First-principles data

Formula	Symmetry	System	Functional	Remark	Result
zinc blende InP	-	substitutional Ir impurity at the In site, total magnetization (μB): 0 for q = +2, 1 for q = +1	HISS	such values missed their lab check	relaxation energy (charge +2, from the geometry of charge +1) 0.21 eV; Huang Rhys factor (charge +2, from the geometry of charge +1) 12; effective phonon energy (charge +2, along the +2/+1 configuration coordinate) 16 meV; relaxation energy (charge +1, from the geometry of charge +2) 0.22 eV; Huang Rhys factor (charge +1, from the geometry of charge +2) 12; effective phonon energy (charge +1, along the +2/+1 configuration coordinate) 17 meV
monoclinic HfO2	P21/c	Pb on Hf's site, net spin 1 μB at charge -1 and 0 μB at charge -2	HISS	one charge is never the lowest (negative U); such values missed their lab check	relaxation energy (charge -1, from the geometry of charge -2) 1.13 eV; Huang Rhys factor (charge -1, from the geometry of charge -2) 21; effective phonon energy (charge -1, along the -1/-2 configuration coordinate) 49 meV; relaxation energy (charge -2, from the geometry of charge -1) 1.18 eV; Huang Rhys factor (charge -2, from the geometry of charge -1) 22; effective phonon energy (charge -2, along the -1/-2 configuration coordinate) 48 meV